r²SCAN+rVV10//rev-vdW-DF2 predicts that C_ad on the Si-terminated TaSi2(10-12) slab already carrying 5.9 O adatoms per nm² (cell cross-section 1.53 nm^2) (remark: the same calculation in rev-vdW-DF2 missed its lab check on clean surfaces; the surface itself rearranges) has a formation energy w.r.t. CH4(g) + H2(g) of 1.58 eV and a ΔΔE_ads vs. clean surface (positive = weaker binding) of -0.51 eV.

r²SCAN on HSE06 geometries predicts that Ni on Zr's site in monoclinic ZrO2 [P21/c] (charge 0, spin 1, about C1 symmetry, nucleus: O with 1 Ni at 2.10 Å and 3 Zr at 2.10 to 2.22 Å, 2.1 Å from the atom with the most spin) (remark: a lower, rearranged state exists; in a test radical the isotropic part was over 25% off the all-electron value) has a ¹⁷O Fermi contact term of -28.7 MHz and an anisotropic part b of the ¹⁷O hyperfine interaction (A∥ = a_iso + 2b) of -6.72 MHz.

LAK on r²SCAN geometries gives a Zn atom (neighbours O at 1.97, 2.05, 2.17 and 2.49 Å; H at 1.63 Å; nearest metal Ga at 2.90 Å; 1.63 Å from the defect) at an O vacancy with one H 2.5 Å away (charge -1; as H on metal; the missing O was bonded to 1 Ga and 2 Zn; the metals nearest to the vacant site are Ga at 1.6 Å, Zn at 1.7 Å, Zn at 2.2 Å, Ga at 2.9 Å and Ga at 3.3 Å) in amorphous Ga-Zn oxide (Ga:Zn = 1:1) (remark: such values missed their lab check; a learned potential made the glass; metals trap two of the electrons) a ⁶⁷Zn quadrupole coupling constant (C_Q) of -26.3 MHz and a quadrupole asymmetry parameter η of 0.63.

optB88-vdW//rev-vdW-DF2 predicts that Al(CH3)3 adsorbed on Al-terminated γ-TiAl(110) precovered with 17.5 Al per nm² (cell cross-section 1.37 nm^2) (remark: the same calculation in rev-vdW-DF2 missed its lab check on clean surfaces; an adsorbed state may be short-lived) has an E_ads (negative if bound) of -0.89 eV and a ΔΔE_ads vs. clean surface (positive = weaker binding) of 0.05 eV.

a mean-field microkinetic model on rev-vdW-DF2 (worse than guessing on published processes) gives two-step (AB) thermal ALD of W on single-crystal W(110), A = WCl6, B = CH3CH(CH3)OH (doses: 10 Pa for 2 s then 100 Pa for 10 s, with 5 s purges) (remark: this model missed its lab check; no growth of W, with solid WCl4 favoured; that may be false, as this functional puts deposition too far uphill) a net W GPC at 100 °C of 0.00 atoms/nm².

r²SCAN ΔSCF on r²SCAN+rVV10 geometries predicts that a C atom (bonded to H and 2 C) of intact adsorbed Pt(MeCp)Me3 on unpassivated silicon (100) in the p(2×2) tilted-dimer structure (coverage 0.85 × 10¹⁴ cm⁻²) (remark: not checked against measurements; partly dissociated, with a bond stretched by over 18%; at best metastable, as a reacted form is lower) has a core-level C 1s binding-energy shift (relative to C bonded to H, 2 C and Pt in gaseous Pt(MeCp)Me3, 1.43, 1.43 and 2.33 Å from its heavy neighbours) of -0.99 eV, an initial-state part of the C 1s shift (relative to C bonded to H, 2 C and Pt in gaseous Pt(MeCp)Me3, 1.43, 1.43 and 2.33 Å from its heavy neighbours) of 0.48 eV and a final-state (screening) part of the C 1s shift (relative to C bonded to H, 2 C and Pt in gaseous Pt(MeCp)Me3, 1.43, 1.43 and 2.33 Å from its heavy neighbours) of -1.47 eV.

r²SCAN+rVV10//rev-vdW-DF2 predicts that SiH2CH3 adsorbed on Si-terminated PtSi(011) (axes b < a < c) precovered with 5.1 F per nm² (cell cross-section 1.58 nm^2) (remark: the same calculation in rev-vdW-DF2 missed its lab check on clean surfaces) has a formation energy relative to CH4(g), SiH4(g) and H2(g) of -0.29 eV and a ΔΔE_ads vs. clean surface (positive = weaker binding) of 0.63 eV.

r²SCAN+rVV10 gives the etch step (*O)3Si(CH3) + OH(g) → (*O)3Si(CH2•) + H2O(g) (OH• taking H) on α-cristobalite SiO2 cut along the (101) plane and hydroxylated to 4.9 Q³ Si–OH groups per nm² (supercell cross-section 1.63 nm²) a highest occupied energy level of the slab relative to vacuum after the reaction step and removal of any gaseous product of -6.41 eV, a lowest unoccupied energy level of the slab relative to vacuum after the reaction step and removal of any gaseous product of -3.18 eV and a dipole moment change Δμz per cell (z pointing out of the surface, after minus before the step, any volatile product removed) of 0.00 e Å.